* ordered AgZnIn0.25Ga0.75 [P3m1]: PET-MAD-S 1.6 (machine-learned potential) (remark: doubtful: the cell and its end members may not have kept one structure) energy of mixing from AgZnGa and AgZnIn in the P3m1 structure 6.016 meV/atom